Computed values

Calculations on a silicon divacancy in 4H-silicon carbide with DFT-r2SCAN (remark: v_Si–v_Si(-1) can rearrange into a lower defect; the host may rearrange around v_Si–v_Si(-1); v_Si can rearrange into a lower defect) yield a complex binding energy (> 0 is attractive) for (V_Si-V_Si)^- from V_Si^- + V_Si^0 of -0.24 eV.
Calculations on C on O's site next to Si on Hf's site in monoclinic HfO2 in P21/c with DFT-HSE06 yield a complex binding energy (> 0 is attractive) for E_F = E_v + E_g/2 of 3.22 eV and a complex binding energy (> 0 is attractive) for neutral pair from neutral constituents of 2.19 eV.